Computed values

rev-vdW-DF2 gives the surface reaction O2(a) → 2 O(a) on iridium (211) precovered with 1.6 MeCp per square nanometre (1.82 nm² cell) (remark: this method missed its lab check on clean surfaces' barriers; no saddle was found on the path; the clean surface's value is doubtful; the clean surface's cell may differ in width) a shift in the gas-referenced energy maximum of the proposed path relative to the clean surface of -0.10 eV.